Calculated properties

* MoO3-II in P21/m, Bi substituting for Mo, 12.5% Bi: DSH (remark: doubtful: differences from other cells or methods may come from unequal k-meshes, smearings or other settings) largest local magnetic moment (spin contribution) 0.967 Bohr magnetons